Formula  Symmetry  System  Theory  Remark  Result  measured
indium copper oxide InCu3O2  P2  -  MACE-MPA-0+D3(BJ) (machine-learned potential)  -  E_form -0.45 eV atom⁻¹  -
L12-ordered AgAu3  -  -  r²SCAN  doubtful: it includes the strain energy of another functional's geometry  E_form -0.06 eV atom⁻¹  -
ordered PbSe0.5S0.5  P4/mmm  -  PBEsol  -  K0 57 GPa  -
bismuth selenoiodide  Pnma  neutral I vacancy (V(I)), vs. pure elements, 24 atoms/cell  rev-vdW-DF2  doubtful: it includes the strain energy of another functional's geometry  formation energy 2.30 eV  -
magnesium tin oxide MgSn5O6  Cm  atomically thin sheet, 1L  LDA  doubtful  electron affinity (EA) 3.02 eV  -
barium aluminum silicide BaAlSi  P-6m2  (11-20)-oriented surface, slab thickness = 6.4 Å  LDA  -  calculated Eg 0.00 eV  -
Sc8InGaAl2N12  P-1  -  MACE-MPA-0+D3(BJ) (machine-learned potential)  -  G_VRH 140.0 GPa; aggregate Young's modulus Y (VRH) 346.1 GPa; highest Γ-point phonon frequency of the simulation cell 686.1 cm^-1; mixing energy relative to Sc4InAlN6 and Sc4GaAlN6 in the C2/m structure 3.508 meV atom⁻¹; Poisson's ratio (Hill) 0.236; longitudinal acoustic velocity (polycrystalline average) 9.037 km/s  -
strontium zirconium titanium oxide Sr2ZrTiO6  I4/m  -  rigid-ion Morse (force field)  -  volume per atom 13.1 A^3/atom  -
Ruddlesden–Popper KLaTiO4(100) surface  -  slab thickness = 5.7 Å  PBEsol  -  ionization energy 4.29 eV  -
w-boron nitride(10-10) surface  -  slab thickness = 6.6 Å  HSE06@PBE  -  ionization energy 6.56 eV  -
Hf3Nb5C5N3  Amm2  -  PET-MAD-S 1.6 (machine-learned potential)  -  volume per atom 11.5 A^3/atom  -
lithium fluoride(001) surface  Fm-3m  slab thickness = 22.0 Å  PBE  -  ionization energy 7.48 eV  LiF (Fm-3m): ionisation energy = 12 eV (photoemission threshold, Eg + Ea)